Simulation summary

- Ru-Pd-Ga compound RuPdGa2 in Fm-3m: LDA DOS within ~0.4 eV of EF 0.448 states/eV per atom
- Pt2SSe5Ta in P3m1: rVV10 DOS within ~0.4 eV of EF 0.311 states/eV per atom
- Rh-Sn compound Rh7Sn in Fm-3m: BEEF-vdW DOS within ~0.4 eV of EF 1.140 states/eV per atom
- TaB in Cmcm, Cl substituting for B, 12.5% Cl: mBEEF DOS within ~0.4 eV of EF 0.306 states/eV per atom
- tantalum titanium oxide TaTi5O12 in C2/m, N replacing O (N_{O}) (site 2 of 5), 1 of 24 replaced: r2SCAN DOS within ~0.4 eV of EF 0.406 states/eV per atom
- Nb-Co-Rh compound Nb4CoRh3 in Fmm2: PBEsol DOS within ~0.4 eV of EF 1.034 states/eV per atom, highest Gamma-point phonon wavenumber of the calculated cell 243.8 cm^-1
- scandium titanium bismuth antimonide Sc2Ti2BiSb in I4mm, neutral Sb vacancy (V_{Sb}), supercell size: 30 atoms: HSE06 DOS within ~0.4 eV of EF 0.865 states/eV per atom
- Bi3S4 in C2/m: rev-vdW-DF2 DOS within ~0.4 eV of EF 0.295 states/eV per atom
- YbRh6P4 in P3, Se substituting for P (9-fold site), 1 in 12: HSE06 DOS within ~0.4 eV of EF 0.382 states/eV per atom
- Pt-Ni-Cu-Al compound Pt2NiCuAl6 in P3m1, neutral Pt interstitial (Pt_{i}), supercell size: 30 atoms: vdW-DF-cx DOS within ~0.4 eV of EF 0.217 states/eV per atom
- Y-Ru-In compound Y6RuIn2 in P31m: r2SCAN+SOC DOS within ~0.4 eV of EF 1.119 states/eV per atom
- B2 VRu in Pm-3m, Cu substituting for V, 25% Cu: PBEsol DOS within ~0.4 eV of EF 0.971 states/eV per atom
- C4NZr5 in C2/m, O replacing C (O_{C}) (site 2 of 2), 1 of 12 replaced: PBEsol DOS within ~0.4 eV of EF 0.220 states/eV per atom
- titanium iridium silicide TiIrSi in Pnma, W replacing Ti (W_{Ti}), 1 of 8 replaced: r2SCAN DOS within ~0.4 eV of EF 0.537 states/eV per atom
- Si8C7Ge in Pmm2: r2SCAN+SOC DOS within ~0.4 eV of EF 0.063 states/eV per atom
- Sc-Pt-Ga compound ScPtGa in P31m, Hg replacing Ga (Hg_{Ga}), 1 of 9 replaced: PBEsol DOS within ~0.4 eV of EF 0.581 states/eV per atom